Within TPSS, SrAg2SiO3Se (P1) (remark: doubtful: it includes the strain energy of another functional's geometry) is found to have a formation energy of -1.61 eV atom⁻¹.

Within M06-SX, InBiNb2O8 (I-4, No. 82) is found to have a computed band-gap energy of 3.35 eV.

HfTa3SiC2 (Cmcm) was studied in r²SCAN, where its volume equals 13.9 A^3/atom.

Within PET-MAD-S 1.6 (machine-learned potential), RbAg3F6 (Cmmm, No. 65) is found to have a volume of 16.9 A^3/atom.